DFT results

r2SCAN+rVV10 run on Br₄Na₂Pb [#65] finished: average electron effective mass = 0.60 m₀
r²SCAN run on BaRh6Bi4 [P-6m2] finished: per-atom electron population of the occupied Ba(5p) states = 5.9, occupied Ba 5p band centre relative to E_F = -13.63 eV, per-atom electron population of the occupied Rh(4d) states = 8.5, occupied Rh 4d band centre relative to E_F = -2.24 eV, per-atom electron population of the occupied Bi(6s) states = 1.7, occupied Bi 6s band centre relative to E_F = -11.74 eV